Ba-Pd-Ni-Zn compound BaPdNiZn (No. 160); r2SCAN; cell length a 4.351 angstrom; lattice constant c 16.33 angstrom; density ρ 6.843 g/cc; avg. NN distance rNN 2.640 angstrom; minimum nearest-neighbour distance 2.521 angstrom
Rb4PbBr6 (R-3c), Ga substituting for Pb, 1 in 4; HSE06; cell length a 13.46 angstrom; lattice constant c 16.62 angstrom; ⟨dNN⟩ (dopant site, 6-fold coordination) 2.805 angstrom; change in average atomic volume -1.407 %
Mn-Au-Al compound MnAu3Al2 (No. 12), substitutional Mo on the Mn site (Mo(Mn)), 1-in-6 replacement; PBEsol (remark: not the ground state; doubtful); cell length a 4.356 angstrom; b-axis lattice constant 13.18 angstrom; lattice constant c 6.587 angstrom; ⟨dNN⟩ (dopant site, 14-fold coordination) 2.921 angstrom; change in average atomic volume 0.178 %
Hf4VN4 (hafnium vanadium nitride) (No. 87); r2SCAN; cell length a 6.941 angstrom; lattice constant c 4.534 angstrom; density ρ 12.48 g/cc; avg. NN distance rNN 2.172 angstrom; minimum nearest-neighbour distance 2.170 angstrom